Mg2TeSe [P4/nmm, tetragonal], 2 + 2 superlattice by SevenNet-l3i5 (machine-learned potential) => G_H 24.60 GPa, modulus of elasticity (Hill average) 62.16 GPa, Poisson's ratio ν_H in the Hill approximation 0.263, isotropic aggregate V_P 4.149 km/s, transverse acoustic velocity v_T in polycrystalline form 2.352 km/s, Debye temperature derived from elastic moduli 270.6 K
Cs4LiAgBi2 [C2/m, monoclinic], 1 + 1 superlattice by GGA-PBE => reciprocal of the direction-averaged inverse hole effective mass 1.459 m0
Pb4MnFeSe4Te2 [P3m1, trigonal], 1 + 1 superlattice by GGA-PBE => N(E) within ~0.4 eV of E_F 0.410 states/eV per atom, spin polarisation of the electronic states near the Fermi level -39.22 %, maximum atom-resolved spin moment 4.107 μB
InAlAsP [Pmm2, orthorhombic] by SevenNet-0 (machine-learned potential) => ΔH_f -0.39 eV/atom
B2 caesium bromide by TPSS (remark: doubtful) => reciprocal of the direction-averaged inverse hole effective mass 1.085 m0
ZrNbCN [Pmm2, orthorhombic], 2 + 2 superlattice by GGA-PBE => mean interatomic distance between carbon and its 6 nearest neighbouring atoms 2.253 angstrom
LaLuY2O6 [P3m1], 1 + 1 superlattice by HSE06@PBE => calculated E_gap 5.92 eV
NbW3 [R-3m, rhombohedral] by DFT-LDA => calculated E_gap 0.00 eV
gallium monoselenide, free-standing 2D crystal, two layers, turned 180°, Se over Se by DFT-LDA => bilayer binding energy 0.066 J m-2
Zr2TaNbC2N2 [Pm, monoclinic], 1 + 1 superlattice by GGA-PBEsol => ΔH_f -1.24 eV/atom
NbSe2, sheet, two layers, parallel, Se over Se by PBE+D3(BJ) => a-axis lattice constant 3.423 angstrom, average nearest-neighbor distance ⟨d_NN⟩ 2.593 angstrom, thickness between the outermost atoms 10.11 angstrom, centre-to-centre interlayer spacing 6.739 angstrom
CsRbBr2 [P4/mmm, tetragonal], 3 + 3 superlattice by r2SCAN meta-GGA => crystal density 4.153 g/cc, average nearest-neighbor distance ⟨d_NN⟩ 3.652 angstrom, a-axis lattice constant 4.223 angstrom, unit-cell edge length c 25.43 angstrom, mean interatomic distance between cesium and its 8 nearest neighbouring atoms 3.707 angstrom, mean interatomic distance between rubidium and its 8 nearest neighbouring atoms 3.618 angstrom